First-principles data

| Crystal | Symmetry | System | Functional | Heat of formation [eV/atom] |
|---|---|---|---|---|
| tetragonal Hf2ZrTiO8 | P-42m | - | DFT (PBE) | -3.37 |
| Sn2SSe3 | - | sheet | DFT (PBE) | -0.34 |